First-principles data

interstitial O in amorphous InGaZnO4 (cooled at 3 K/ps), mean over sites, Fermi level at the conduction band minimum, against ½O2 by HSE06 (relaxed in HSE06) (remark: a learned potential made the glass; not checked against measurements, and a related check on crystals missed) -> defect formation energy, q = -1 0.31 eV, defect formation energy, q = -2 -1.06 eV
fluorinated monoclinic HfO2(001), with 7.6 bridging F per nm², C atom (bonded to 3 H and C) of intact adsorbed acetic acid, coverage 0.95 per nm² by HSE06 ΔSCF on r2SCAN+rVV10 geometries (remark: not checked against measurements; one of several forms of this termination; the surface is metastable, as it has a lower form) -> ΔBE(C 1s) vs. C bonded to 3 H and C in AcOH(g) 0.01 eV
Sc-substituted polar orthorhombic HfO₂ with Sc on 12.5% of cation sites and 3.12% of the O sites vacant to compensate it, (001) layer under equibiaxial strain of +2%, one Hf₂₈Sc₄O₆₂ special quasi-random cell, domain-wall-free polarization reversal through the tetragonal phase by HSE06 on r2SCAN+rVV10 geometries (remark: not checked against measurements; the tetragonal structure is distorted) -> activation barrier for ferroelectric switching 70.0 meV per formula unit
the gas-phase dissociative ionization e⁻ + GeMe3(NCO) → GeMe2(NCO) + CH3⁺ + 2 e⁻ by CCSD(T)//ωB97X-D3(BJ) (remark: not checked against measurements) -> thermochemical threshold at 0 K 13.29 eV
hydroxylated α-Al₂O₃(0001) with a bridging OH density of 15.3 nm⁻², band of the rock of CH3 bonded to C (mixed with the twist of CH2 bonded to C and Zn; wag of CH2 bonded to C and Zn; the lower in wavenumber of 2 such; 2 modes per cell) at the reacting site after the step O-SiMe3* + ZnEt2 → O-ZnEt* + SiMe3Et (earlier: SiMe3(NMe2) binds at O-H and loses NMe2 as HNMe2), in-plane cell area of 1.4 nm² by r2SCAN+rVV10 (remark: the product may have lower forms) -> band composition (share of the assigned motion) 48 %
ClF3 adsorbed on hydroxylated β-Ga2O3(010), with 5.8 terminal OH and 5.8 bridging OH per nm², coverage 0.73 per nm², intact by r2SCAN+rVV10 (remark: partly dissociated, with a bond stretched by over 18%; at best metastable, as a reacted form is lower in r2SCAN+rVV10) -> E_def,surf 0.83 eV, adsorbate deformation energy 1.08 eV, interaction energy of adsorbate and substrate frozen in their adsorbed geometries -3.18 eV, dispersion component of the adsorption energy from the nonlocal correlation functional -0.26 eV, change in zero-point energy upon adsorption 0.03 eV, highest adsorbate harmonic frequency 661 1/cm
Mo(110), with half a layer of O in threefold hollows (2×1), surface O atom (bonded to 3 Mo, and to W of the adsorbate; 0.2 Å above the adsorbate-free surface's top heavy atom) beside intact adsorbed WCl5, coverage 0.89 per nm² by PBEsol ΔSCF on r2SCAN+rVV10 geometries (remark: its lab check passed, but had no case like this; partly dissociated, with a bond stretched by over 18%; at best metastable, as a reacted form is lower) -> O 1s binding energy (referenced to the Fermi level, calibrated to one measured line) 531.35 eV
[Co(C₅H₇O₂)(H₂O)₄]²⁺ in aqueous solution, octahedral, singlet, ligand bound by 2 carbonyl O; ligand, in any protonation state: acetylacetonate by B3LYP-D4/C-PCM with no outer waters -> bond distance d(O–H) for the H with the most positive atomic charge 0.975 angstrom, ZPE correction 570.2 kJ mol⁻¹, CN(Co) 6
Pd(111) + 15.3 Cl/nm² (adsorbed on the bare surface), removal of one surface atom as Pd(g), surface area of 0.79 nm² per cell by RPBE//r2SCAN+rVV10 (remark: not checked against measurements; a rebuilt layer, which a real surface needn't reach; an upper bound; its electronic state is in doubt; r2SCAN+rVV10's magnetism here may be an artefact) -> ΔE_removal at the most favorable site found, with any ligands drawn from the surface 3.00 eV
amorphous indium gallium zinc oxide with an atomic ratio of In:Ga:Zn = 2:1:3, O atom (bonded to 1 In and 3 Zn; 2.72 Å from the defect) at interstitial H (charge -1; as H on metal; nearest metals Zn at 1.5 Å, Zn at 1.8 Å, Zn at 1.9 Å, Zn at 2.9 Å and Zn at 3.4 Å) by r2SCAN (remark: not checked against measurements; a learned potential made the glass; usually not the lowest form at this charge; includes a lasting rearrangement of the glass; without the cell's charged background, about 0.2 eV higher per unit of positive charge; with the core hole its sign may differ) -> initial-state ΔBE(O 1s) vs. the O mean in the defect-free film 0.51 eV, defect-induced initial-state shift in the O 1s binding energy of the same atom 0.01 eV
4H-SiC, Be_Si–Ti_Si center, 4H polytype, charge -1, spin 1/2, on the hexagonal site of Si and the quasi-cubic site of Si, about C1 symmetry, nucleus: Si with 4 C at 1.86 to 1.90 Å, 1.86 Å from the atom with the most spin, the 2nd highest in isotropic coupling's size of 3 such by HSE06 -> spin density integrated over the atom's Voronoi cell 0.004 electrons, local s-channel spin population (PAW-sphere projection) -0.003 electrons, p-projected spin magnetization within the atom's PAW sphere -0.007 electrons, integrated d spin density inside the atomic PAW sphere 0.009 electrons
cubic (zinc-blende) ZnS(110) with H₂S adsorbed two-thirds molecularly and one-third dissociatively as SH and H, at one molecule per surface Zn site, band of the Si-S stretch of SH bonded to Si and Zn (one mode per cell) at the reacting site after the step S-H* + SiMe3(NMe2) → S-SiMe3* + HNMe2, in-plane cell area of 1.2 nm² by rev-vdW-DF2 (remark: the product may have lower forms) -> harmonic vibrational wavenumber ν̃ 405 1/cm
cleavage of iodine from surface-bound AlHI₂, with AlHI and I both staying adsorbed, on Ni₂Al₃(101̄1) terminated by aluminum by r2SCAN+rVV10//rev-vdW-DF2 (remark: the same calculation in rev-vdW-DF2 missed its lab check) -> intrinsic activation energy of the surface step, from the adsorbed reactant 0.21 eV, TS energy vs. gas-phase reactant -2.61 eV
reaction Co(iPr-amd)2(g) + SiH3N(CH3)2(g) → CoSi(s) + CH3NCH2(g) + 4 CH3CCH(g) + 2 CH3CN(g) + 8 H2(g) + N2(g), iPr-amd: N,N'-diisopropylacetamidinate by ωB97M-V with measured sublimation enthalpies and rev-vdW-DF2's formation energy of the solid (remark: this method missed its lab check) -> reaction enthalpy at 298 K 11.15 eV
V_O near the a-Y₂O₃/a-SiO₂ interface, z = 0.7 Å into a-Y₂O₃ (z = 0 at interface 1), bonding neighbors: 1 Si, 3 Y by r2SCAN (remark: one site in one model; a nearby site is lower; a lower state of another sort isn't counted; a lower structure may be missing; the same calculation in HSE06 missed its lab check) -> U_eff = E(q+1) + E(q−1) − 2E(q) at q = +1 0.49 eV
wurtzite AlN, Y_Al–Zn_Al center, charge +1, spin 1, about C1 symmetry, nucleus: Y with 5 N at 2.14 to 2.86 Å, part of the defect, 2.18 Å from the atom with the most spin by DD-PBE0 on HSE06 geometries -> spin density integrated over the atom's Voronoi cell 0.043 electrons